DFT-r2SCAN gives NiGe4 (space group P-3m1) a formation energy from the elements of -0.05 eV per atom. r2SCAN+rVV10 predicts that MgPd5P4 (space group I4/mcm) has a formation energy from the elements of -0.53 eV per atom.